Simulation summary

Crystal; Symmetry; System; Method; Remark; Result
clean W(110) surface; -; "reaction C2H5S* → C2H5* + S* at a full inhibitor layer of ethanethiol (bound by EtSH → C2H5S* + ½ H2; 6.1 per nm²), lateral cell area: 1.48 nm²"; transition-state theory on rev-vdW-DF2//r²SCAN+rVV10; "r2SCAN+rVV10 missed its lab check on layers' densities and losses; other bonds change too"; "Arrhenius activation energy of the forward reaction (250 °C) 0.52 eV; log10 of the rate constant of the forward reaction in s⁻¹ (250 °C) 8.0; log10 of the forward rate per site in s⁻¹, ignoring the reverse reaction (250 °C) 8.0"
InGaZnO4; P2/m; vacancy of In, Ga and Zn ordered in rows, charge -2, spin 1/2, on the In site with 6 O at a mean 2.19 Å, about Cs symmetry, nucleus: Zn with 5 O at 1.96 to 2.21 Å, 2.02 Å from the atom with the most spin; DFT-HSE06; the isotropic part lacks core polarization; "isotropic ⁶⁷Zn hyperfine coupling a -17.3 MHz; axial ⁶⁷Zn hyperfine coupling b (A∥ = a + 2b) 1.92 MHz"